Calculated properties

BaMoSe3 [P63/mmc], at 3 GPa by PBEsol → net moment 0.25 μB per atom
Co3CuAl4 [P3m1] by r2SCAN → net moment 0.58 μB per atom
SrB2MnO6 [R-3], spins up-up-down by PBEsol → net moment 0.10 μB per atom
SmLuSi [I4/mmm], on the lattice of SmScSi by r2SCAN → net moment 2.04 μB per atom
Nb4W2CoAg [R-3m] by r2SCAN → net moment 0.17 μB per atom
K2RuCl6 [P-3m1] by HSE12s → net moment 0.22 μB per atom
Ti8CoZn3 [P4/mmm], +3% shear strain between [110] and [001] by PBEsol → net moment 0.02 μB per atom
Gd2CN2O2 [P-3m1], +0.8% biaxial strain in the (0001) plane by PBEsol → net moment 2.00 μB per atom